{"formula": "tetragonal Rh2TeO6", "sg": "P4_2/mnm, #136", "xc": "r2SCAN + SOC", "valence-band spin splitting [meV]": 0.00, "k-linear spin-splitting coefficient of the valence band [eV Å]": 0.00, "conduction-band spin splitting [meV]": 0.00, "coefficient α of the linear-in-k spin splitting in the conduction band [eV Å]": 0.00}
{"formula": "rhombohedral LiSr2InBr6", "sg": "R3, #146", "xc": "r2SCAN + SOC", "valence-band spin splitting [meV]": 17, "conduction-band spin splitting [meV]": 0.00, "coefficient α of the linear-in-k spin splitting in the conduction band [eV Å]": 0.06}
{"formula": "orthorhombic Y3NbO7", "sg": "C222_1, #20", "xc": "r2SCAN + SOC", "valence-band spin splitting [meV]": 0.00, "conduction-band spin splitting [meV]": 0.00, "coefficient α of the linear-in-k spin splitting in the conduction band [eV Å]": 0.06}
{"formula": "monoclinic C8H18N2NiS2", "sg": "Pc, #7", "xc": "r2SCAN + SOC", "valence-band spin splitting [meV]": 2, "conduction-band spin splitting [meV]": 5}
{"formula": "monoclinic PtGeS4", "sg": "C2/m, #12", "xc": "r2SCAN + SOC", "valence-band spin splitting [meV]": 0.00, "k-linear spin-splitting coefficient of the valence band [eV Å]": 0.00, "conduction-band spin splitting [meV]": 0.00, "coefficient α of the linear-in-k spin splitting in the conduction band [eV Å]": 0.00}
{"formula": "spinel CdIn2O4", "sg": "Fd-3m", "xc": "r2SCAN + SOC", "valence-band spin splitting [meV]": 0.00, "k-linear spin-splitting coefficient of the valence band [eV Å]": 0.00, "conduction-band spin splitting [meV]": 0.00, "coefficient α of the linear-in-k spin splitting in the conduction band [eV Å]": 0.00}
{"formula": "trigonal K3Mg2ZnF9", "sg": "P-3m1, #164", "xc": "r2SCAN + SOC", "valence-band spin splitting [meV]": 0.00, "k-linear spin-splitting coefficient of the valence band [eV Å]": 0.00, "conduction-band spin splitting [meV]": 0.00, "coefficient α of the linear-in-k spin splitting in the conduction band [eV Å]": 0.00}
{"formula": "triclinic C19H15N3O3", "sg": "P-1, #2", "xc": "r2SCAN + SOC", "valence-band spin splitting [meV]": 0.00, "k-linear spin-splitting coefficient of the valence band [eV Å]": 0.00, "conduction-band spin splitting [meV]": 0.00, "coefficient α of the linear-in-k spin splitting in the conduction band [eV Å]": 0.00}
{"formula": "BaAl4O7", "sg": "Pnma", "xc": "r2SCAN + SOC", "valence-band spin splitting [meV]": 0.00, "k-linear spin-splitting coefficient of the valence band [eV Å]": 0.00, "conduction-band spin splitting [meV]": 0.00, "coefficient α of the linear-in-k spin splitting in the conduction band [eV Å]": 0.00}
{"formula": "monoclinic In2S3", "sg": "C2/m, #12", "xc": "r2SCAN + SOC", "valence-band spin splitting [meV]": 0.00, "k-linear spin-splitting coefficient of the valence band [eV Å]": 0.00, "conduction-band spin splitting [meV]": 0.00, "coefficient α of the linear-in-k spin splitting in the conduction band [eV Å]": 0.00}
{"formula": "NASICON-type NaTi2(AsO4)3", "xc": "r2SCAN + SOC", "valence-band spin splitting [meV]": 0.00, "k-linear spin-splitting coefficient of the valence band [eV Å]": 0.00, "conduction-band spin splitting [meV]": 0.00, "coefficient α of the linear-in-k spin splitting in the conduction band [eV Å]": 0.00}
{"formula": "triclinic Hf2ON2", "sg": "P1, #1", "xc": "r2SCAN + SOC", "valence-band spin splitting [meV]": 7, "conduction-band spin splitting [meV]": 0.00}
{"formula": "monoclinic C10H10N12O2Zn", "sg": "P2_1/c, #14", "xc": "r2SCAN + SOC", "valence-band spin splitting [meV]": 0.00, "k-linear spin-splitting coefficient of the valence band [eV Å]": 0.00, "conduction-band spin splitting [meV]": 0.00, "coefficient α of the linear-in-k spin splitting in the conduction band [eV Å]": 0.00}
{"formula": "orthorhombic ScGaTe3", "sg": "Pnma, #62", "xc": "r2SCAN + SOC", "valence-band spin splitting [meV]": 0.00, "k-linear spin-splitting coefficient of the valence band [eV Å]": 0.00, "conduction-band spin splitting [meV]": 0.00, "coefficient α of the linear-in-k spin splitting in the conduction band [eV Å]": 0.00}
{"formula": "triclinic Rb2HgBe2Br6", "sg": "P-1, #2", "xc": "r2SCAN + SOC", "valence-band spin splitting [meV]": 0.00, "k-linear spin-splitting coefficient of the valence band [eV Å]": 0.00, "conduction-band spin splitting [meV]": 0.00, "coefficient α of the linear-in-k spin splitting in the conduction band [eV Å]": 0.00}
{"formula": "primitive-mixed CuAu Cu2ZnSnS4", "xc": "r2SCAN + SOC", "valence-band spin splitting [meV]": 0.00, "k-linear spin-splitting coefficient of the valence band [eV Å]": 0.08, "conduction-band spin splitting [meV]": 0.00}
{"formula": "BaCuInP2", "sg": "C2/m", "xc": "r2SCAN + SOC", "valence-band spin splitting [meV]": 0.00, "k-linear spin-splitting coefficient of the valence band [eV Å]": 0.00, "conduction-band spin splitting [meV]": 0.00, "coefficient α of the linear-in-k spin splitting in the conduction band [eV Å]": 0.00}
{"formula": "Tl6Ge2O7", "sg": "P-3", "xc": "r2SCAN + SOC", "valence-band spin splitting [meV]": 0.00, "k-linear spin-splitting coefficient of the valence band [eV Å]": 0.00, "conduction-band spin splitting [meV]": 0.00, "coefficient α of the linear-in-k spin splitting in the conduction band [eV Å]": 0.00}
{"formula": "tetragonal Al2CS", "sg": "P-4m2, #115", "xc": "r2SCAN + SOC", "valence-band spin splitting [meV]": 0.00, "conduction-band spin splitting [meV]": 0.00}
{"formula": "monoclinic C9H8BrIOSe", "sg": "P2_1, #4", "xc": "r2SCAN + SOC", "valence-band spin splitting [meV]": 4, "conduction-band spin splitting [meV]": 8, "coefficient α of the linear-in-k spin splitting in the conduction band [eV Å]": 0.10}
{"formula": "orthorhombic Lu2TiO5", "sg": "Pnma, #62", "xc": "r2SCAN + SOC", "valence-band spin splitting [meV]": 0.00, "k-linear spin-splitting coefficient of the valence band [eV Å]": 0.00, "conduction-band spin splitting [meV]": 0.00, "coefficient α of the linear-in-k spin splitting in the conduction band [eV Å]": 0.00}
{"formula": "triclinic C15H13N5O", "sg": "P-1, #2", "xc": "r2SCAN + SOC", "valence-band spin splitting [meV]": 0.00, "k-linear spin-splitting coefficient of the valence band [eV Å]": 0.00, "conduction-band spin splitting [meV]": 0.00, "coefficient α of the linear-in-k spin splitting in the conduction band [eV Å]": 0.00}
{"formula": "orthorhombic K2PtAs2", "sg": "Cmcm, #63", "xc": "r2SCAN + SOC", "valence-band spin splitting [meV]": 0.00, "k-linear spin-splitting coefficient of the valence band [eV Å]": 0.00, "conduction-band spin splitting [meV]": 0.00, "coefficient α of the linear-in-k spin splitting in the conduction band [eV Å]": 0.00}
{"formula": "triclinic Ba10YBi9O30", "sg": "P-1, #2", "xc": "r2SCAN + SOC", "valence-band spin splitting [meV]": 0.00, "k-linear spin-splitting coefficient of the valence band [eV Å]": 0.00, "conduction-band spin splitting [meV]": 0.00, "coefficient α of the linear-in-k spin splitting in the conduction band [eV Å]": 0.00}